{"compound": "O5Ta2", "space_group": "Cmmm", "system": "Zr(Ta), 1 out of 8", "method": "PET-OMat-S (machine-learned potential)", "substitutional energy [eV]": 0.2}
{"compound": "SiGe", "space_group": "P4122", "system": "Sb substituting for Si, 1 in 32", "method": "HSE06 hybrid DFT", "remark": "doubtful", "substitutional energy [eV]": 1.0}
{"compound": "Al2AsGa2N3", "space_group": "P1", "system": "Ge(As) (next to 1 Al and 3 Ga), 1 out of 4", "method": "MACE-MPA-0 (machine-learned potential)", "substitutional energy [eV]": 1.1}
{"compound": "Mg2Fe3P", "space_group": "R-3m", "system": "Ru substituting for Fe, 1 in 12", "method": "r2SCAN+rVV10", "remark": "not the ground state", "substitutional energy [eV]": -0.6}
{"compound": "Cd3Mg2Se5", "space_group": "I-4m2", "system": "As(Se) (site 1 of 3), 1 out of 25", "method": "GGA-PBEsol", "substitutional energy [eV]": 2.2}
{"compound": "CoSiTa", "space_group": "Pnma", "system": "Nb(Ta), 1 out of 8", "method": "PET-OMat-S (machine-learned potential)", "substitutional energy [eV]": -0.1}
{"compound": "cubic CaO3Si perovskite", "space_group": "Pm-3m", "system": "Sb(Ca), 1 out of 8", "method": "rMS-RPBEl", "remark": "doubtful: it includes the strain energy of another functional's geometry", "substitutional energy [eV]": 8.8}
{"compound": "Pt3Ge2", "space_group": "Cmcm", "system": "Ta substituting for Ge (7-fold site), 1 in 12", "method": "GGA-PBEsol", "substitutional energy [eV]": 0.7}